{"formula": "NiBa3Sb2O9", "sg": "#164", "xc": "PBEsol+DMFT", "largest paramagnetic-state d-shell local moment at long times [Bohr magnetons]": 1.864, "largest instantaneous d-electron local moment [Bohr magnetons]": 1.901}
{"formula": "Ga5Mg", "sg": "#12", "xc": "PBEsol", "minimum interatomic distance [angstrom]": 2.823}
{"formula": "Hf5Ru4In", "sg": "P4/mmm", "case": "(101) surface, 9.4 Å film", "xc": "PBEsol", "surface energy per unit area [J/m²]": 2.59}
{"formula": "Al6GaAg2", "sg": "#12", "xc": "r2SCAN-L", "remark": "doubtful: it includes the strain energy of another functional's geometry", "formation energy per atom [eV atom⁻¹]": 0.08}
{"formula": "LuYLa2O4Te2", "sg": "#38", "xc": "B3PW91", "cell volume per atom [Å³ per atom]": 20.6}
{"formula": "Sb2STe2", "sg": "#166", "xc": "HISS", "average electron effective mass [m0]": 0.10}
{"formula": "Ga6AuCu5Mn6", "sg": "#189", "case": "middle dopant–dopant configuration", "xc": "HSE06", "density of states within about 0.4 eV of the Fermi energy [states/eV per atom]": 0.312, "spin polarisation near the Fermi level [%]": -49.03, "total magnetization of the cell [Bohr magnetons]": 45.85, "maximum atom-resolved spin moment [Bohr magnetons]": 4.078}
{"formula": "wurtzite cadmium(II) selenide", "sg": "#186", "case": "chromium atom occupying a cadmium lattice site, 1-in-18 replacement", "xc": "DD-RSH-CAM", "total magnetization of the cell [Bohr magnetons]": 4, "maximum atom-resolved spin moment [Bohr magnetons]": 3.733}
{"formula": "ZrCo2Ni4", "case": "(101) film, about 11 Å thick (on the ordered crystal's own axes), with Pd for the outermost Ni", "xc": "HSE06", "theoretical energy band gap [eV]": 0.00}
{"formula": "hafnium(IV) silicate (HfSiO4)", "sg": "#141", "case": "ruthenium atom occupying a silicon lattice site, 1-in-8 replacement", "xc": "r2SCAN+D3(BJ)", "theoretical electronic gap between occupied and empty levels [eV]": 0.375}
{"formula": "ZnSr4Ba", "sg": "#123", "case": "indium atom occupying a zinc lattice site, 1-in-4 replacement", "xc": "r2SCAN+SOC", "remark": "doubtful: it includes the strain energy of another functional's geometry", "substitutional energy [eV]": -0.83}
{"formula": "ordered CdS0.4Se0.6(100) surface", "sg": "#5", "case": "4.7 Å thin film", "xc": "r2SCAN", "electron affinity χ [eV]": 4.42}